Computed values

compound  symmetry  functional  remark  enthalpy of mixing ΔH_mix from the R3 end members SrS2O6 and SrTe2O6 [meV atom⁻¹]
SrTeSO6  No. 146  r²SCAN+D3(BJ)  doubtful: the cell and its end members may not have kept one structure  244.8